Simulation summary

compound	space group	system	theory	result
Mo2RuAl5	#123	Ru-site Fe, site fraction 1/4	r²SCAN	spin polarisation near the Fermi level -8.08 %; maximum spin magnetic moment on a single atom 2.760 Bohr magnetons
InAlAs2	P3m1	(11-20) surface, 12.4 Å film	PBEsol	E_vac − E_CBM 4.04 eV
Ca2MgO3(11-20) surface	#164	film thickness 8.1 Å	rigid-ion Morse (force field)	surface energy σ 1.41 J/m2
NiAgF2(11-20) surface	#166	film thickness 4.4 Å	PBEsol	maximum spin magnetic moment on a single atom 1.641 Bohr magnetons